Cs2GeCl5F (space group I4mm); r2SCAN+rVV10; magnitude of C_Q(Ge): 12.8 MHz; highest pure quadrupole resonance frequency of germanium: 2.14 MHz; EFG V_zz (F): 15.5 ×10²¹ V/m²; quadrupole asymmetry parameter for fluorine: 0.00
monoclinic C13H23BrO (space group P21); r2SCAN+rVV10; magnitude of C_Q(Br): 475 MHz; highest pure quadrupole resonance frequency of bromine: 237 MHz
orthorhombic Cs2NaTlBi2 (space group Ibam); r2SCAN+rVV10; magnitude of C_Q(Na): 1.38 MHz; highest pure quadrupole resonance frequency of sodium: 0.740 MHz; EFG V_zz (Tl): 5.58 ×10²¹ V/m²; quadrupole asymmetry parameter for thallium: 0.06; EFG V_zz (Bi): -64.9 ×10²¹ V/m²; quadrupole asymmetry parameter for bismuth: 0.01
orthorhombic SrCeCuSe2S (space group Cmcm); r2SCAN+rVV10; magnitude of C_Q(S): 10.2 MHz; highest pure quadrupole resonance frequency of sulfur: 5.57 MHz
orthorhombic CaAg5Ga2 (space group Immm); r2SCAN; magnitude of C_Q(Ga): 24.4 MHz; highest pure quadrupole resonance frequency of gallium: 12.4 MHz
tetragonal NH4GaF4 (space group I4/mcm); r2SCAN+rVV10; magnitude of C_Q(H): 0.220 MHz; highest pure quadrupole resonance frequency of hydrogen: 0.168 MHz; EFG V_zz (Ga): -7.47 ×10²¹ V/m²; quadrupole asymmetry parameter for gallium: 0.00; magnitude of C_Q(Ga): 30.9 MHz; highest pure quadrupole resonance frequency of gallium: 15.4 MHz
rhombohedral Ba2CaWO6 (space group R-3); r2SCAN; magnitude of C_Q(Ca): 0.309 MHz; highest pure quadrupole resonance frequency of calcium: 0.066 MHz; EFG V_zz (W): 0.67 ×10²¹ V/m²; quadrupole asymmetry parameter for tungsten: 0.00; EFG V_zz (O): -0.26 ×10²¹ V/m²; quadrupole asymmetry parameter for oxygen: 0.81
monoclinic NaTiSnCl6 (space group C2/c); r2SCAN+U+rVV10; magnitude of C_Q(Ti): 52.6 MHz; highest pure quadrupole resonance frequency of titanium: 11.3 MHz; EFG V_zz (Sn): -1.76 ×10²¹ V/m²; quadrupole asymmetry parameter for tin: 0.20
PuHgInSb (space group Pmmm); r2SCAN+rVV10; magnitude of C_Q(Sb): 453 MHz; highest pure quadrupole resonance frequency of antimony: 134 MHz
monoclinic CuNiV4O12 (space group C2); r2SCAN+U; magnitude of C_Q(Ni): 23.5 MHz; highest pure quadrupole resonance frequency of nickel: 11.7 MHz
monoclinic BaBeNpS4 (space group P21/m); r2SCAN; magnitude of C_Q(Be): 0.032 MHz; highest pure quadrupole resonance frequency of beryllium: 0.017 MHz
hexagonal CaTiSe3 (space group P63/mmc); r2SCAN+rVV10; magnitude of C_Q(Ti): 17.7 MHz; highest pure quadrupole resonance frequency of titanium: 3.79 MHz; EFG V_zz (Se): -2.08 ×10²¹ V/m²; quadrupole asymmetry parameter for selenium: 0.03
monoclinic Mg3CuIn (space group C2/m); r2SCAN; magnitude of C_Q(In): 50.4 MHz; highest pure quadrupole resonance frequency of indium: 8.17 MHz
BaBeP2O7 (space group P-1); r2SCAN; magnitude of C_Q(Be): 0.188 MHz; highest pure quadrupole resonance frequency of beryllium: 0.108 MHz
EuZrAs2 (space group R-3m); r2SCAN; magnitude of C_Q(Zr): 8.49 MHz; highest pure quadrupole resonance frequency of zirconium: 2.55 MHz; EFG V_zz (As): -1.29 ×10²¹ V/m²; quadrupole asymmetry parameter for arsenic: 0.00; magnitude of C_Q(As): 9.68 MHz; highest pure quadrupole resonance frequency of arsenic: 4.84 MHz
tetragonal Ta2Co2Pd (space group P4/mbm); r2SCAN; magnitude of C_Q(Co): 81.4 MHz; highest pure quadrupole resonance frequency of cobalt: 17.4 MHz; EFG V_zz (Pd): 5.86 ×10²¹ V/m²; quadrupole asymmetry parameter for palladium: 0.00; magnitude of C_Q(Pd): 93.5 MHz; highest pure quadrupole resonance frequency of palladium: 28.0 MHz
tetragonal Ta2NbIr (space group P42/mmc); r2SCAN; magnitude of C_Q(Nb): 74.0 MHz; highest pure quadrupole resonance frequency of niobium: 12.3 MHz
monoclinic Na2ScInO4 (space group P2/m); r2SCAN; magnitude of C_Q(In): 91.4 MHz; highest pure quadrupole resonance frequency of indium: 15.2 MHz
cubic InV4Te8 (space group F-43m); r2SCAN+rVV10; magnitude of C_Q(V): 4.77 MHz; highest pure quadrupole resonance frequency of vanadium: 1.02 MHz
orthorhombic RbKP3 (space group Fmmm); r2SCAN+rVV10; magnitude of C_Q(K): 1.98 MHz; highest pure quadrupole resonance frequency of potassium: 1.02 MHz
CuAu-ordered GaAlAs2 (space group P-4m2); r2SCAN; magnitude of C_Q(Al): 0.133 MHz; highest pure quadrupole resonance frequency of aluminum: 0.040 MHz; EFG V_zz (As): -5.06 ×10²¹ V/m²; quadrupole asymmetry parameter for arsenic: 0.94; magnitude of C_Q(As): 38.1 MHz; highest pure quadrupole resonance frequency of arsenic: 21.7 MHz
trigonal CaMgAu2Ga2 (space group P-3m1); r2SCAN; magnitude of C_Q(Mg): 2.63 MHz; highest pure quadrupole resonance frequency of magnesium: 0.788 MHz; EFG V_zz (Ga): 10.1 ×10²¹ V/m²; quadrupole asymmetry parameter for gallium: 0.00; magnitude of C_Q(Ga): 41.7 MHz; highest pure quadrupole resonance frequency of gallium: 20.8 MHz
tetragonal CaMg4In2 (space group P42/mnm); r2SCAN; magnitude of C_Q(Mg): 4.88 MHz; highest pure quadrupole resonance frequency of magnesium: 1.46 MHz; EFG V_zz (In): -7.07 ×10²¹ V/m²; quadrupole asymmetry parameter for indium: 0.91; magnitude of C_Q(In): 132 MHz; highest pure quadrupole resonance frequency of indium: 20.4 MHz
brucite Mg(OH)2 (space group P-3m1); r2SCAN+rVV10; magnitude of C_Q(O): 7.94 MHz; highest pure quadrupole resonance frequency of oxygen: 2.38 MHz; EFG V_zz (H): 4.42 ×10²¹ V/m²; quadrupole asymmetry parameter for hydrogen: 0.00; magnitude of C_Q(H): 0.305 MHz; highest pure quadrupole resonance frequency of hydrogen: 0.229 MHz